{"formula": "K3Ta2AsS11", "sg": "Cc", "xc": "DFT (r2SCAN)", "mean atoms-in-molecules (AIM) basin volume for K [Å³]": 22.2, "mean atoms-in-molecules (AIM) basin volume for Ta [Å³]": 12.0, "mean atoms-in-molecules (AIM) basin volume for As [Å³]": 23.1, "mean atoms-in-molecules (AIM) basin volume for S [Å³]": 29.0}
{"formula": "Y2NbMnSi2", "sg": "P-4m2", "xc": "DFT (r2SCAN)", "Re(ε) at 633 nm": 8.2, "optical dielectric constant (imaginary part, 633 nm)": 16}
{"formula": "Zn6InGa2", "sg": "P4/mmm", "xc": "DFT (r2SCAN)", "400–700 nm absorption cross section per volume of a sphere in water in the small-particle limit [μm²/μm³]": 6.4, "700–1350 nm absorption cross section per volume of a sphere in water in the small-particle limit [μm²/μm³]": 1.2}
{"formula": "La2SiO5", "sg": "P21/c", "xc": "DFT (r2SCAN)", "C46 [GPa]": 6.8}
{"formula": "potassium osmate (K2OsO4)", "sg": "C2/m", "xc": "DFT (r2SCAN)", "conduction-band effective mass [m_e]": 24.00}
{"formula": "Rb2LiCrO4", "sg": "Fddd", "xc": "r²SCAN+U", "enthalpy of formation [eV per atom]": -1.99}
{"formula": "K2Co(C2O4)2·6H2O", "sg": "P21/c", "xc": "r²SCAN+U+rVV10 shifted to the HSE06 gap", "direct absorption onset at α = 1 μm⁻¹ [eV]": 4.61, "computed excess of the optical onset over the energy gap [eV]": 0.12, "direct absorption onset at α = 10 μm⁻¹ [eV]": 5.88, "direct optical absorption coefficient α at λ = 589 nm [per μm]": 0.00, "photovoltaic efficiency limit of a 0.5 μm film from direct optical transitions [%]": 0.0}
{"formula": "Pt3Sb2S2", "sg": "I213", "xc": "DFT (r2SCAN)", "mean atoms-in-molecules (AIM) basin volume for Pt [Å³]": 20.3, "mean atoms-in-molecules (AIM) basin volume for Sb [Å³]": 21.6, "mean atoms-in-molecules (AIM) basin volume for S [Å³]": 20.0}